Calculations on interstitial Cl in Mg3CdTe4 in P-43m (an ordered alloy) with HSE06 hybrid DFT (remark: a lower state may be missing; a further charge may be stable; the guest may have taken a host atom's site; this method missed its lab check) yield a most positive stable charge state of 1 e.